Calculated properties

a MnRh₂Al(110) slab [#225] (film 6.3 angstroms in thickness) was studied in HISS (remark: doubtful), where its spin polarisation near the Fermi level equals -33.90 %.
Within r²SCAN+rVV10, Sn substituting for Nb (site 5 of 5) in TaNb5Co7 [R3m] (20% Sn) is found to have a spin polarisation near the Fermi level of -23.53 % and a largest spin moment on one atom of 1.820 μB.
A Fe-on-Rh substitution in TiRhCo₂ [#123] (on 1 of 8 sublattice sites) was studied in r2SCAN, where its spin polarisation near the Fermi level equals -81.13 % and its largest spin moment on one atom equals 2.379 μB.
An Au-on-Mn substitution in Heusler MnCo₂Si (on 1 of 8 sublattice sites) was studied in r2SCAN (remark: doubtful: the average over energy may be far from the value at the Fermi level itself, and can even change the other way), where its spin polarisation near the Fermi level equals 59.08 %.
Within PBEsol, a Fe₅Sn(101̄0) slab [#164] (film 3.5 angstroms in thickness) (remark: doubtful) is found to have a spin polarisation near the Fermi level of -43.44 %.
Within PBEsol, a Ga-on-Al substitution in Fe₂CoAl [#216] (on 1 of 8 sublattice sites) (remark: doubtful: the average over energy may be far from the value at the Fermi level itself, and can even change the other way) is found to have a spin polarisation near the Fermi level of -9.73 %.
Pt substituting for Rh in Rh3Co [P63/mmc] (1 in 18) was studied in r2SCAN, where its spin polarisation near the Fermi level equals -16.30 %.
An Ag-on-vanadium substitution in Mg₂VO₄ [#227] (on 1 of 4 sublattice sites) was studied in PBEsol (remark: doubtful), where its spin polarisation near the Fermi level equals 34.76 % and its net spin moment of the cell equals 0.424 μB.